compound; space group; theory; result
PdTlF3; Pm-3m, cubic; r2SCAN; "Tl-projected ⟨ωph⟩ 40 cm-1; Pd-projected ⟨ωph⟩ 174 cm-1; F-projected ⟨ωph⟩ 217 cm-1"
ScVCo2Sb2; Pmn21; r2SCAN; "Sc-projected ⟨ωph⟩ 239 cm-1; V-projected ⟨ωph⟩ 228 cm-1; Co-projected ⟨ωph⟩ 223 cm-1; Sb-projected ⟨ωph⟩ 158 cm-1"
6H-Ru2ZnBa3O9; -; r2SCAN; "Ba-projected ⟨ωph⟩ 99 cm-1; Zn-projected ⟨ωph⟩ 166 cm-1; Ru-projected ⟨ωph⟩ 259 cm-1; O-projected ⟨ωph⟩ 385 cm-1"
IrPS; P213, cubic; r2SCAN; "Ir-projected ⟨ωph⟩ 168 cm-1; P-projected ⟨ωph⟩ 397 cm-1; S-projected ⟨ωph⟩ 360 cm-1"
Rb2TeSe4; C2/m, monoclinic; r²SCAN+rVV10; "Rb-projected ⟨ωph⟩ 74 cm-1; Te-projected ⟨ωph⟩ 95 cm-1; Se-projected ⟨ωph⟩ 120 cm-1"
SiS2 (silicon(IV) sulfide); P21/c, monoclinic; r²SCAN+rVV10; "Si-projected ⟨ωph⟩ 393 cm-1; S-projected ⟨ωph⟩ 265 cm-1"
Ru2GdB2; Fddd, orthorhombic; r2SCAN; "Gd-projected ⟨ωph⟩ 94 cm-1; Ru-projected ⟨ωph⟩ 196 cm-1; B-projected ⟨ωph⟩ 521 cm-1"
juangodoyite Na2CuC2O6; P21/c, monoclinic; r2SCAN; "Na-projected ⟨ωph⟩ 175 cm-1; Cu-projected ⟨ωph⟩ 216 cm-1; C-projected ⟨ωph⟩ 1001 cm-1; O-projected ⟨ωph⟩ 513 cm-1"
CrSr2N3; P-1, triclinic; r2SCAN; "Sr-projected ⟨ωph⟩ 134 cm-1; Cr-projected ⟨ωph⟩ 389 cm-1; N-projected ⟨ωph⟩ 465 cm-1"
AlGaBaTe4; P4/nbm, tetragonal; r²SCAN+rVV10; "Ba-projected ⟨ωph⟩ 75 cm-1; Ga-projected ⟨ωph⟩ 160 cm-1; Al-projected ⟨ωph⟩ 278 cm-1; Te-projected ⟨ωph⟩ 98 cm-1"
Cs2BeF4 (caesium tetrafluoroberyllate); Pnma, orthorhombic; r2SCAN; "Cs-projected ⟨ωph⟩ 65 cm-1; Be-projected ⟨ωph⟩ 714 cm-1; F-projected ⟨ωph⟩ 257 cm-1"
YSc(BO3)2; R-3; r2SCAN; "Y-projected ⟨ωph⟩ 169 cm-1; Sc-projected ⟨ωph⟩ 278 cm-1; B-projected ⟨ωph⟩ 895 cm-1; O-projected ⟨ωph⟩ 493 cm-1"
TaOBr3 (tantalum oxide tribromide); C2/m, monoclinic; r²SCAN+rVV10; "Ta-projected ⟨ωph⟩ 151 cm-1; O-projected ⟨ωph⟩ 423 cm-1; Br-projected ⟨ωph⟩ 121 cm-1"
CoLa3O6; Cmc21, orthorhombic; r²SCAN+U; "La-projected ⟨ωph⟩ 137 cm-1; Co-projected ⟨ωph⟩ 250 cm-1; O-projected ⟨ωph⟩ 356 cm-1"
TiSrSi3O9; P-6c2, hexagonal; r2SCAN; "Sr-projected ⟨ωph⟩ 99 cm-1; Ti-projected ⟨ωph⟩ 328 cm-1; Si-projected ⟨ωph⟩ 595 cm-1; O-projected ⟨ωph⟩ 508 cm-1"
TiOBr (titanium(III) oxybromide); Pmmn, orthorhombic; r²SCAN+U+rVV10; "Ti-projected ⟨ωph⟩ 262 cm-1; O-projected ⟨ωph⟩ 421 cm-1; Br-projected ⟨ωph⟩ 120 cm-1"